DFT results

## InGaZnO4 in a low-density amorphous state at 4.75 g/cm³, O atom (neighbours Ga at 1.90 Å (which has 4 O), Zn at 2.00 Å (4 O), In at 2.21 Å (5 O), In at 2.51 Å (5 O); 2.5 Å from the defect) at interstitial H (charge -1; as H on metal; nearest metals Ga at 1.6 Å, Ga at 2.0 Å, Ga at 2.8 Å, Zn at 3.3 Å and In at 3.4 Å)
HSE06 on r2SCAN geometries results
remark: such values missed their lab check; a learned potential made the glass; usually not the lowest form at this charge
nuclear quadrupole coupling constant C_Q of ¹⁷O: 3.38 MHz
quadrupolar asymmetry: 0.71